Computed values

Within r2SCAN with HSE06 band edges, B on Hf's site in HfO2 (Pca21) is found to have a (3+/2+) triple donor level above the valence band of 0.57 eV, a (3+/2+) triple donor level below the conduction band of 5.51 eV, a (2+/1+) double donor level above the valence band of 0.67 eV, a (2+/1+) double donor level below the conduction band of 5.41 eV, a (0/1-) acceptor level above the valence band of 1.18 eV and a (0/1-) acceptor level below the conduction band of 4.90 eV.
A N-for-S substitution in SrS3 (Aea2) (Wyckoff position 8b at (0.14, 0.17, 0.64)) was studied in r2SCAN+rVV10 with HSE06 band edges (remark: further charges may be stable), where its (0/1-) acceptor level above the valence band equals 1.04 eV and its (0/1-) acceptor level below the conduction band equals 0.99 eV.
A Zn interstitial in 4H-ZnS was studied in HSE06 (remark: further charges may be stable), where its (2+/1+) double donor level above the valence band equals 2.32 eV, its (2+/1+) double donor level below the conduction band equals 1.08 eV, its (1+/0) donor level above the valence band equals 2.50 eV and its (1+/0) donor level below the conduction band equals 0.91 eV.
An Ag monovacancy in AgZn3InS5 (P1) (1a site at (0, 0, 0)) was studied in DD-RSH-CAM (remark: further charges may be stable), where its (1+/0) donor level above the valence band equals 0.26 eV, its (1+/0) donor level below the conduction band equals 2.76 eV, its (0/1-) acceptor level above the valence band equals 0.27 eV and its (0/1-) acceptor level below the conduction band equals 2.76 eV.
A Mg-for-Ga substitution in CuGaTeSe (Cc) was studied in r2SCAN+rVV10 with HSE06 band edges, where its (0/1-) acceptor level above the valence band equals 0.04 eV and its (0/1-) acceptor level below the conduction band equals 1.32 eV.
Within HSE06, a Ba-for-K substitution in K2LiAlH6 (R-3m) (6c site (0, 0, 0.13)) is found to have a (1+/0) donor level above the valence band of 3.59 eV and a (1+/0) donor level below the conduction band of 0.10 eV.
Within HSE06, a H monovacancy in NaBaPdH3 (P6_3/mmc) is found to have a (1+/0) donor level above the valence band of 1.33 eV, a (1+/0) donor level below the conduction band of 1.02 eV, a (0/1-) acceptor level above the valence band of 1.91 eV and a (0/1-) acceptor level below the conduction band of 0.44 eV.
Within HSE06, F on O's site in InNbO4 (P2/c) (site 4g at 0.24 0.12 0.6) (remark: further charges may be stable) is found to have a (1+/0) donor level above the valence band of 4.06 eV and a (1+/0) donor level below the conduction band of 0.81 eV.